Calculated properties

| Formula | Symmetry | System | Theory | Cell volume per atom [Å³/atom] |
|---|---|---|---|---|
| trigonal Al3Sr3Si2SbO14 | P321 | (0001) biaxial strain, ε = -0.75% | MACE-MPA-0 (machine-learned potential) | 13 |